According to SevenNet-l3i5 (machine-learned potential), tetragonal Ga4V2Ti [I4/mmm, no. 139] has a shear modulus (VRH average) of 54.49 GPa, a modulus of elasticity (Hill average) of 143.0 GPa, an elastic modulus C11 of 181.9 GPa, an elastic modulus C12 of 116.6 GPa, an elastic modulus C13 of 84.77 GPa and an elastic modulus C33 of 206.5 GPa.
At the HSE06 hybrid DFT level, Cs2ZnCl2Br2 [I4/mmm] shows a CBM effective mass of 0.47 m_e.
At the DFT (PBEsol) level, Na2LiAlH6 [Fm-3m] shows a static dielectric constant of 12.3.
According to PET-OMat-S (machine-learned potential), monoclinic HfCaK2S4 [P2/m, no. 10] has a bulk modulus K of 43 GPa.